First-principles data

Sc-Ni-Zn compound Sc5Ni4Zn [P4/mmm, no. 123], (110) facet, thickness t = 8.9 Å
functional: LDA
remark: doubtful: it includes the strain energy of another functional's geometry
surface energy γ: 1.53 J m⁻²

nickel hydride (Ni2H) [P-3m1, no. 164], (10-11) facet, thickness t = 9.6 Å
functional: PBEsol
surface energy γ: 1.95 J m⁻²

Ti-Pd-In-Bi compound Ti2Pd2InBi [I-42d, no. 122], (110) facet, thickness t = 4.4 Å
functional: r2SCAN
surface energy γ: 1.34 J m⁻²

HfCoAl [P-62m], (10-10) surface, 5.9 Å film
functional: r2SCAN
surface energy γ: 2.41 J m⁻²

lanthanum nickel arsenide (LaNiAs2) [P4/nmm, no. 129], (100) facet, thickness t = 7.9 Å
functional: PBEsol
surface energy γ: 0.98 J m⁻²

diiron silicide(11-20) [P-3m1, no. 164], thickness t = 5.8 Å
functional: PBEsol
surface energy γ: 2.50 J m⁻²

CoPt5 [P4/mmm], (101) surface, 10.6 Å film
functional: PBEsol
surface energy γ: 2.20 J m⁻²

Sc2Te3 [Immm], (010) surface, 11.5 Å film
functional: r2SCAN
surface energy γ: 0.28 J m⁻²

ZrCuGa [Pnma], (100) surface, 9.7 Å film
functional: LDA
remark: doubtful: it includes the strain energy of another functional's geometry
surface energy γ: 2.28 J m⁻²

Pt2Sn3 [R-3c], (11-20) surface, 10.2 Å film
functional: r²SCAN+SOC
remark: doubtful: it includes the strain energy of another functional's geometry
surface energy γ: 1.00 J m⁻²

Cu3SbTe4(100) [I-42m, no. 121], thickness t = 6.0 Å
functional: PET-OMat-S (machine-learned potential)
surface energy γ: 0.40 J m⁻²

barium gallium aluminum telluride (BaGaAlTe4) [P4/nbm, no. 125], (100) facet, thickness t = 4.2 Å
functional: LDA
remark: doubtful: it includes the strain energy of another functional's geometry
surface energy γ: 0.35 J m⁻²